Calculated properties

Within LDA, Sr-substituted Pbca Hf0.5Zr0.5O2 (antipolar orthorhombic), Sr/(all cations) = 3.12%, compensating O vacancy site fraction = 1.56% (clamped to the polar phase's (111) plane at -2% biaxial strain, in its own lowest orientation, one quasi-random Zr16Hf15SrO63 cell) (remark: not checked against measurements) is found to have a shortest pseudocubic lattice parameter of 4.948 angstrom, a middle pseudocubic lattice parameter of 5.012 angstrom and a longest pseudocubic lattice parameter of 5.165 angstrom.
Within PBEsol, ZrO2, tetragonal, S.G. P42/nmc, cation sites 3.12% Si and 3.12% Ce (stress-free, one quasi-random Zr30SiCeO64 cell) (remark: not checked against measurements) is found to have a shortest pseudocubic lattice parameter of 5.072 angstrom, a middle pseudocubic lattice parameter of 5.078 angstrom and a longest pseudocubic lattice parameter of 5.169 angstrom.